Computed values

Within r2SCAN+rVV10, a single Al atom on free-standing monolayer 1H-MoS2 doped with O at both S sites of one column (adsorbed state, relaxed) (remark: the spin state depends on the k-mesh) is found to have a Hirshfeld moment of Al of 0.00 μB and a net spin moment of 1 μB.
Within r2SCAN+rVV10, one Al atom on free-standing monolayer 1T-PtSe2 with one Se vacancy in the upper face (at the transition state for passing through) (remark: the spin state depends on the k-mesh) is found to have a Hirshfeld moment of Al of 0.03 μB and a net spin moment of 1 μB.
Within r2SCAN+rVV10, 1T-SnS2 monolayer, free-standing, with one top-side S point vacancy and one Al atom (saddle-point geometry for through-sheet diffusion) (remark: the spin state depends on the k-mesh; the highest hop lies on one face, not in the crossing) is found to have a Hirshfeld moment of Al of 0.08 μB and a net spin moment of 1 μB.
one Al atom on free-standing pristine monolayer 1H-WSe2, at 4% biaxial tension (adsorbed state, relaxed) was studied in r2SCAN+rVV10 (remark: the spin state depends on the k-mesh), where its Hirshfeld moment of Al equals 0.01 μB and its net spin moment equals 1 μB.